Compound, Space group, Case, Functional, Result
α-elemental tin, "Fd-3m, No. 227", "Nb_{Sn}, with 3.12% niobium", optB88-vdW, density of states within about 0.4 eV of the Fermi energy 0.278 states/eV per atom
monoclinic BiGeSbTe4, "P2, No. 3", -, PBEsol, density of states within about 0.4 eV of the Fermi energy 0.310 states/eV per atom
cubic Co5Hf, "F-43m, No. 216", "Cu_{Co} (16-fold site), substituted fraction x = 1/20", MGGAC, density of states within about 0.4 eV of the Fermi energy 0.877 states/eV per atom; spin polarization P close to the Fermi level -55.88 %; total magnetic moment per cell 28.25 μB; max. atomic spin moment m_s 1.873 μB
Y2PtSi, Amm2, "neutral Pt vacancy, 24-atom cell", PBEsol, density of states within about 0.4 eV of the Fermi energy 0.649 states/eV per atom
cubic Co7Ge6Ti4, "Im-3m, No. 229", "W_{Ge}, substituted fraction x = 1/12", HSE06, density of states within about 0.4 eV of the Fermi energy 0.293 states/eV per atom
hexagonal niobium metal (Nb), "P6_3/mmc, No. 194", -, HSE06, density of states within about 0.4 eV of the Fermi energy 0.619 states/eV per atom
triclinic ordered Y4Te0.5Se0.5S4, "P-1, No. 2", -, r2SCAN, density of states within about 0.4 eV of the Fermi energy 0.358 states/eV per atom; energy relative to the composition-weighted average of Y4SeS4 and Y4TeS4 in their C2/m forms 4.264 meV atom⁻¹
Hf5TiN6, P-6m2, "Zr substituting for Ti, 1 in 4", HSE06, density of states within about 0.4 eV of the Fermi energy 0.186 states/eV per atom
tetragonal Pt5Rh3, "I4/mmm, No. 139", -, N12, density of states within about 0.4 eV of the Fermi energy 1.662 states/eV per atom
tetragonal ordered RuGe0.125Si0.875, "P4/mmm, No. 123", -, r2SCAN, density of states within about 0.4 eV of the Fermi energy 0.152 states/eV per atom
trigonal PtRu6, "P-3m1, No. 164", "Ni_{Pt}, with 25% nickel", PBEsol, density of states within about 0.4 eV of the Fermi energy 0.906 states/eV per atom
tetragonal CuPd2Sn, "P4/mmm, No. 123", "Pb_{Sn}, with 12.5% lead", BLYP, density of states within about 0.4 eV of the Fermi energy 0.427 states/eV per atom
monoclinic HfN6Ta3, "P2_1/m, No. 11", "C_{N} (site 6 of 6), substituted fraction x = 1/24", r2SCAN+SOC, density of states within about 0.4 eV of the Fermi energy 0.151 states/eV per atom
hexagonal Mo2S8TaTi, "P-6m2, No. 187", "Se_{S} (site 1 of 4), with 4.17% selenium", r2SCAN+rVV10, density of states within about 0.4 eV of the Fermi energy 0.297 states/eV per atom
SrHfPt, P4/nmm, -, HSEsol, density of states within about 0.4 eV of the Fermi energy 0.714 states/eV per atom
VSnS4, P2/c, "neutral S vacancy (next to 2 Sn and 1 V), 24-atom cell", HSE06+D3(BJ), density of states within about 0.4 eV of the Fermi energy 0.012 states/eV per atom; total magnetic moment per cell 6 μB; max. atomic spin moment m_s 1.768 μB